amorphous SiO₂ with 4.1 OH/nm², reaction O-H* + Y(MeCp)3 → O-Y(MeCp)2* + MeCpH (Y(MeCp)3 = tris(methylcyclopentadienyl)yttrium) at a full inhibitor layer of (dimethylamino)trimethylsilane (bound by SiMe3(NMe2) + H* → SiC3H9* + C2H7N; 2.8 per nm²), lateral cell area: 1.45 nm² by r2SCAN+rVV10 (remark: a spectator ligand has slipped on or left its metal; one patch of a glass that a learned potential made; the slab has a lower form) → reacting H-C distance at the transition state 1.36 Å, reacting Y-O distance at the transition state 2.51 Å, reacting O-H distance at the transition state 1.32 Å, reacting Y-C distance at the transition state (shortest of 5) 2.76 Å, reacting Y-C distance at the transition state (longest of 5) 2.86 Å
OH-terminated wz-CoO(0001), 5.7 bridge-bonded OH per nm², a model for cobalt's native oxide, reaction O-H* + Ru(tmm)(CO)3 → O-Ru(CO)3(tmm·H)* (Ru(tmm)(CO)3 = tricarbonyl(trimethylenemethane)ruthenium) at a full inhibitor layer of aniline (bound by aniline + OH* → C6H6N* + H2O; 3.6 per nm²), less one molecule per cell,, lateral cell area: 1.40 nm² by r2SCAN+rVV10 (remark: an unconfirmed saddle) → reacting H-C distance at the transition state 2.16 Å, reacting Ru-O distance at the transition state 2.76 Å, reacting O-H distance at the transition state 0.97 Å, reacting Ru-C distance at the transition state 3.12 Å
clean a-Al₂O₃ surface, reaction [C6H5N]H* + Ru(EtCp)2 → [C6H5N]Ru(EtCp)* + EtCpH (Ru(EtCp)2 = bis(ethylcyclopentadienyl)ruthenium) at a full inhibitor layer of aniline (bound by aniline → C6H6N* + H*; 2.7 per nm²), less one molecule per cell,, lateral cell area: 1.11 nm² by r2SCAN+rVV10 (remark: one patch of a glass that a learned potential made) → reacting H-C distance at the transition state 1.36 Å, reacting Ru-N distance at the transition state 2.26 Å, reacting N-H distance at the transition state 1.39 Å, reacting Ru-C distance at the transition state (shortest of 5) 2.13 Å, reacting Ru-C distance at the transition state (longest of 5) 3.17 Å
amorphous HfO₂ with 6.7 OH/nm², reaction O-H* + HfCpCl3 → O-HfCl3* + CpH (HfCpCl3 = trichloro(cyclopentadienyl)hafnium) at a full inhibitor layer of acetylacetone (enol) (bound by Hacac + OH* → C5H7O2* + H2O; 3.3 per nm²), lateral cell area: 1.19 nm² by r2SCAN+rVV10 (remark: a surface atom is drawn up, over an unknown barrier; an unconfirmed saddle; one patch of a glass that a learned potential made) → reacting H-C distance at the transition state 1.29 Å, reacting Hf-O distance at the transition state 1.94 Å, reacting O-H distance at the transition state 1.39 Å, reacting Hf-C distance at the transition state (shortest of 5) 2.65 Å, reacting Hf-C distance at the transition state (longest of 5) 3.49 Å
amorphous Si₃N₄ with 4.3 NH₂ and 4.3 NH per 100 Å² of surface, reaction N-H* + Ru(EtCp)2 → N-Ru(EtCp)* + EtCpH (Ru(EtCp)2 = bis(ethylcyclopentadienyl)ruthenium) at a full inhibitor layer of (3-aminopropyl)triethoxysilane (bound by APTES → SiC9H22NO3* + H*; 1.7 per nm²), less one molecule per cell,, lateral cell area: 1.16 nm² by r2SCAN+rVV10 (remark: an unconfirmed saddle; one patch of a glass that a learned potential made; the slab has a lower form) → reacting H-C distance at the transition state 1.29 Å, reacting Ru-N distance at the transition state 2.14 Å, reacting N-H distance at the transition state 1.41 Å, reacting Ru-C distance at the transition state (shortest of 5) 2.16 Å, reacting Ru-C distance at the transition state (longest of 5) 2.98 Å
non-crystalline RuO₂ skin on Ru(0001) carrying 3.8 OH groups per nm² (native oxide of ruthenium, modelled), reaction O-H* + Ru(EtCp)2 → O-Ru(EtCp)* + EtCpH (Ru(EtCp)2 = bis(ethylcyclopentadienyl)ruthenium) at a full inhibitor layer of butanethiol (bound by BuSH + OH* → C4H9S* + H2O; 3.8 per nm²), less one molecule per cell,, lateral cell area: 1.57 nm² by r2SCAN+rVV10 (remark: a spectator ligand has slipped on or left its metal; an unconfirmed saddle; one patch of a glass that a learned potential made; the reference layer relaxed to a lower form) → reacting H-C distance at the transition state 1.18 Å, reacting Ru-O distance at the transition state 2.01 Å, reacting O-H distance at the transition state 1.68 Å, reacting Ru-C distance at the transition state (shortest of 5) 2.09 Å, reacting Ru-C distance at the transition state (longest of 5) 2.28 Å